Calculated properties

hexagonal GaN, complex formed by substitutional lithium on the gallium site and substitutional arsenic on the nitrogen site, charge +1, spin 1/2, about C1 symmetry, nucleus: Ga with 4 N at 1.91 to 2.26 Å and 1 Li at 2.51 Å, 4.02 Å from the atom with the most spin; HSE06 (remark: a lower, rearranged state exists; the isotropic part lacks core polarization); gallium-69 hyperfine parameter along the principal axis of weakest coupling 12.3 MHz; intermediate-magnitude principal value of the ⁶⁹Ga hyperfine tensor 12.4 MHz; ⁶⁹Ga principal hyperfine coupling constant (largest in magnitude) 18.6 MHz
zinc-blende GaP (F-43m), P on Ga's site, charge -1, spin 1/2, about C3v symmetry, nucleus: Ga with 4 P at 2.35 to 2.37 Å, 3.11 Å from the atom with the most spin, mean of 3 alike; HSE06 (remark: the isotropic part lacks core polarization); gallium-69 hyperfine parameter along the principal axis of weakest coupling -18.8 MHz; intermediate-magnitude principal value of the ⁶⁹Ga hyperfine tensor -20.9 MHz; ⁶⁹Ga principal hyperfine coupling constant (largest in magnitude) -24.9 MHz
beta-Ga$_{2}$O$_{3}$ (C2/m), complex formed by substitutional sulfur on the oxygen site and substitutional nitrogen on the oxygen site, charge 0, spin 1/2, on the O site with 3 Ga at a mean 1.91 Å and the O site with 3 Ga at a mean 1.87 Å, about C1 symmetry, nucleus: Ga with 3 O at 1.84 to 1.87 Å and 1 N at 1.89 Å, 1.89 Å from the atom with the most spin; HSE06 (remark: this charge is never the stable one; the isotropic part lacks core polarization); gallium-69 hyperfine parameter along the principal axis of weakest coupling -113 MHz; intermediate-magnitude principal value of the ⁶⁹Ga hyperfine tensor -121 MHz; ⁶⁹Ga principal hyperfine coupling constant (largest in magnitude) -124 MHz
cubic GaAs, substitutional zirconium on the gallium site, charge 0, spin 1/2, about D2 symmetry, nucleus: Ga with 4 As at 2.45 Å, 8.03 Å from the atom with the most spin, mean of 4 alike; HSE06 (remark: the isotropic part lacks core polarization); gallium-69 hyperfine parameter along the principal axis of weakest coupling 4.43 MHz; intermediate-magnitude principal value of the ⁶⁹Ga hyperfine tensor 4.49 MHz; ⁶⁹Ga principal hyperfine coupling constant (largest in magnitude) 4.99 MHz